Simulation summary

Formula & System & Method & Remark & Piezoelectrically stiffened longitudinal sound velocity along the c axis [km/s] \\
\hline
Ca-Zr co-doped wurtzite AlN with 4.17% Ca and 4.17% Zr on the cation sites & zero stress, one Al$_{44}$Ca$_2$Zr$_2$N$_{48}$ special quasirandom structure (SQS) & r2SCAN+rVV10 & - & 10.29 \\
wurtzite AlN containing 8.33 at.% lutetium relative to total cations & (0001) film, +3% biaxial strain, one Al$_{44}$Lu$_4$N$_{48}$ SQS & r2SCAN+rVV10 & not checked against measurements & 8.91 \\
Zn-Zr co-doped wurtzite AlN with 8.33% Zn and 8.33% Zr on the cation sites & (0001) film, -2% biaxial strain, one Al$_{40}$Zn$_4$Zr$_4$N$_{48}$ SQS & r2SCAN & not checked against measurements & 10.05 \\
wurtzite AlN with Mg on 16.7% of the cation sites and Zr on 16.7% of the cation sites & stress-free, one quasi-random Al32Mg8Zr8N48 cell & r2SCAN & - & 8.71 \\
wurtzite Al0.67Sc0.33N with B on 8.33% of the cation sites & (0001) film at -1% biaxial strain, one quasi-random Al28Sc16B4N48 cell & LDA & not checked against measurements & 7.80 \\
wurtzite GaN containing 33.3 at.% lanthanum relative to total cations & zero stress, one Ga$_{32}$La$_{16}$N$_{48}$ special quasirandom structure (SQS) & PBEsol & not checked against measurements & 5.72 \\
Be-Sn co-doped wurtzite GaN with 4.17% Be and 4.17% Sn on the cation sites & zero stress, one Ga$_{44}$Be$_2$Sn$_2$N$_{48}$ special quasirandom structure (SQS) & PBEsol & not checked against measurements & 7.90 \\
Li-Si co-doped wurtzite GaN with 4.17% Li and 8.33% Si on the cation sites & zero stress, one Ga$_{42}$Si$_4$Li$_2$N$_{48}$ special quasirandom structure (SQS) & HSE06 & not checked against measurements & 8.31 \\
Zn-Hf co-doped wurtzite GaN with 16.7% Zn and 16.7% Hf on the cation sites & zero stress, one Ga$_{32}$Zn$_8$Hf$_8$N$_{48}$ special quasirandom structure (SQS) & HSE06 & not checked against measurements & 6.47 \\
wurtzite AlN with Ca on 12.5% of the cation sites and Hf on 12.5% of the cation sites & stress-free, one quasi-random Al36Ca6Hf6N48 cell & HSE06 & - & 7.94 \\
wurtzite Al$_{0.75}$Sc$_{0.25}$N containing 8.33 at.% boron relative to total cations & zero stress, one Al$_{32}$Sc$_{12}$B$_4$N$_{48}$ special quasirandom structure (SQS) & PBEsol & - & 9.01 \\
wurtzite Al$_{0.75}$Sc$_{0.25}$N containing 12.5 at.% yttrium relative to total cations & zero stress, one Al$_{30}$Sc$_{12}$Y$_6$N$_{48}$ special quasirandom structure (SQS) & r2SCAN & - & 8.34 \\
wurtzite Al$_{0.83}$Sc$_{0.17}$N containing 8.33 at.% gallium relative to total cations & zero stress, one Al$_{36}$Sc$_8$Ga$_4$N$_{48}$ special quasirandom structure (SQS) & LDA & - & 9.35 \\
wurtzite AlN containing 33.3 at.% lutetium relative to total cations & (0001) film, -3% biaxial strain, one Al$_{32}$Lu$_{16}$N$_{48}$ SQS & r2SCAN & not checked against measurements & 6.98 \\
wurtzite GaN containing 4.17 at.% boron relative to total cations & (0001) film, -1% biaxial strain, one Ga$_{46}$B$_2$N$_{48}$ SQS & r2SCAN & not checked against measurements & 8.37 \\
Mg-Ta co-doped wurtzite AlN with 16.7% Mg and 8.33% Ta on the cation sites & (0001) film, +3% biaxial strain, one Al$_{36}$Mg$_8$Ta$_4$N$_{48}$ SQS & r2SCAN+rVV10 & not checked against measurements & 8.25 \\